Computed values

[r2SCAN] intermetallic TiAl (P4/mmm), (100) cleavage, L10 structure, cut between atomic planes 1.99 Å apart, with Ti and Al outermost on both sides: density of broken bonds = 49.5 per nm², longitudinal elastic stiffness along the plane's normal = 189 GPa
[ωB97M-V//ωB97X-D3(BJ)] reactant complex (RC) of the protolysis Ta(CH3O)2(OH)3(g) + H2O(g) → Ta(CH3O)(OH)4(g) + CH3OH(g), singlet (remark: not checked against measurements): enthalpy at 298 K relative to the separated reactants = -43.4 kJ/mol